First-principles data

S segregated at the Σ9 (114)[1-10] symmetric tilt grain boundary in fcc Cu, one solute atom per 1.08 nm² by RPBE (remark: only its sign in r2SCAN was checked against measurements) -> Rice-Wang change in the work of separation per solute atom (negative if embrittling) (solute left where the cleavage finds it) -1.17 eV
InP (space group F-43m), C solute atom at an P lattice site, coherent TB on (111),, a rotation twin, charge -1 by r2SCAN (VASP) -> Bader charge of C (on the site nearest the fault plane) -1.2 e, shortest C-In distance (on the site nearest the fault plane) 2.242 Å, displacement of C off its site (on the site nearest the fault plane) 0.00 Å, Bader charge of C (far from the fault) -1.2 e, shortest C-In distance (far from the fault) 2.242 Å, displacement of C off its site (far from the fault) 0.00 Å
amorphous InGaZnO4 of low density (5.24 g/cm³), O atom (neighbours Ga at 1.83 Å (which has 4 O), Ga at 1.83 Å (4 O), Zn at 2.03 Å (4 O)), defect-free, quenched sample 4, 1 eV broadening, energy scale calibrated to ZnO's measured peak by r2SCAN with a full core hole (remark: such values missed their lab check; a learned potential made the glass) -> onset of the O K-edge absorption (where the cross-section reaches 0.25 Mb) 532.26 eV, centroid of the O K-edge absorption (over 528 to 548 eV) 538.77 eV, peak energy of the O K-edge absorption (the only peak) 535.6 eV
an isolated pair of neutral Ca and Fe atoms, lowest electronic state found, relative to the separate atoms by scalar-relativistic MP2 (remark: not checked against measurements) -> interaction energy (0.5 Å apart) 991.9 eV, interaction energy (0.6 Å apart) 529.6 eV, interaction energy (0.7 Å apart) 284.7 eV, interaction energy (0.8 Å apart) 160.5 eV, interaction energy (0.9 Å apart) 94.33 eV, interaction energy (1 Å apart) 56.27 eV
fluorinated bixbyite In2O3(111), F areal density 3.4 × 10¹⁴ cm⁻², reaction In(OCH3)3* → In vacancy + In(OCH3)3(g) at a top In atom (originally bonded to 3 O and 3 F), 1.78 nm² cell by r2SCAN+rVV10 (remark: not checked against measurements) -> desorption energy of the etch product 7.33 eV
Pca2_1 HfO2:Zr (75% of cation sites) with the dopants placed in successive adjacent cation planes perpendicular to the polar phase's c axis, stress-free, Zr24Hf8O64 cell, uniform polarization reversal through the tetragonal structure by r²SCAN (remark: the same calculation in r2SCAN+rVV10 missed its lab check; real films switch at far lower fields) -> intrinsic coercive field from the path's steepest slope (forward) 12.3 MV/cm, intrinsic coercive field from the path's steepest slope (backward) 12.3 MV/cm
gas-phase dissociative electron attachment e⁻ + CuCl(thf) → Cu(thf) + Cl⁻, thf: tetrahydrofuran by r2SCAN-D4//ωB97X-D3(BJ) (remark: not checked against measurements) -> thermochemical threshold energy at 0 K 1.36 eV
C (space group Fd-3m), extrinsic stacking fault (ESF) on (111) by r²SCAN -> expansion normal to the fault 0.056 Å
gaseous BH2(OiPr), name: isopropoxyborane by binary-encounter-Bethe (BEB) theory on Hartree-Fock orbitals with an ωB97M-V threshold (remark: not checked against measurements) -> peak total electron-impact ionization cross section 11.5 Å², electron energy at the peak of the ionization cross section 80 eV
a-InGaZnO (In:Ga:Zn = 2:1:1), O atom (bonded to 3 In and 1 Ga; 2.86 Å from the defect) at an O vacancy (charge 0; the missing O was bonded to 1 In, 1 Ga and 1 Zn; nearest metals Ga at 1.5 Å, In at 1.9 Å, Zn at 2.5 Å, Ga at 3.4 Å and Zn at 3.5 Å) by r²SCAN (remark: not checked against measurements; a learned potential made the glass; with the core hole its sign may differ) -> initial-state O 1s binding-energy shift (relative to its element's mean in the defect-free film) 0.30 eV, initial-state O 1s binding-energy shift (relative to the same atom without the defect) -0.17 eV
a-InGaZnO (In:Ga:Zn = 1:3:6), Zn atom (bonded to 4 O; 3.54 Å from the defect) at an O vacancy (charge 0; the missing O was bonded to 1 Ga and 3 Zn; nearest metals Zn at 1.5 Å, Zn at 1.6 Å, Zn at 1.9 Å, Ga at 2.6 Å and Zn at 3.1 Å) by LAK on r2SCAN geometries (remark: such values missed their lab check; a learned potential made the glass; includes a lasting rearrangement of the glass) -> quadrupole coupling C_Q of ⁶⁷Zn 16.0 MHz
Ge(100)-(2×1), with one OH and one H on each dimer, and every OH on the same side of the row, band of the Ge-O stretch of O bonded to Ge and Hf (mixed with the Hf-O stretch of O bonded to Ge and Hf; motion of the slab's own bonds; the lower in wavenumber of 2 such; one mode per cell) at the reacting site after the step O-H* + Hf(NMe2)4 → O-Hf(NMe2)3* + HNMe2, 1.3 nm² cell by PBEsol (remark: not checked against measurements; the product may have lower forms; rough, from few k-points) -> infrared intensity (per cell, summed over both in-plane directions) 33 km/mol